Simulation summary

compound, space group, functional, result
ordered In0.5Ga0.5S, Cm, rev-vdW-DF2, average of the 3 shortest interatomic distances from the S site 2.484 Å
TlLiMg3O4, Cm, HSE, computed lowest direct bandgap 3.915 eV